Cu7Rh3 (C2/m, no. 12)
functional: BEEF-vdW
N(E) within ~0.2 eV of EF: 0.915 states/eV per atom

Mo2Te8VW (P3m1, no. 156), neutral Te vacancy (site 4 of 8), cell size N_atoms = 36
functional: DFT (LDA)
remark: doubtful: the moment doesn't fit the electron count, so bands are partly filled on this k-mesh
net spin magnetization integrated over the cell: 3.613 μB
largest atomic spin magnetic moment: 0.847 μB

Ag3K4LiS8Ti2 (P1, no. 1)
functional: hybrid DFT (HSE06)
calculated band gap Eg: 1.15 eV

Au2Nb (I4/mmm, no. 139), neutral Au on the Nb site, cell size N_atoms = 27
functional: DFT-PBEsol
N(E) within ~0.4 eV of EF: 0.666 states/eV per atom

Ba4BrHN2 (R-3m, no. 166), neutral Ba vacancy (3-fold site), cell size N_atoms = 32
functional: DFT-PBEsol
net spin magnetization integrated over the cell: 2 μB
largest atomic spin magnetic moment: 0.475 μB

KMnSb (P4/nmm, no. 129), (100) face, 6.8 Å thick
functional: MACE-MPA-0 (machine-learned potential)
remark: not the ground state
E_surf: 0.38 J/m2

HfSnZr (P-62m, no. 189), (10-10) face, 20.0 Å thick
functional: DFT-PBEsol
E_surf: 1.98 J/m2

FeIrTi2 (P4/mmm, no. 123)
functional: DFT-PBEsol
lowest zone-centre optic mode frequency (negative when imaginary): 140.2 cm^-1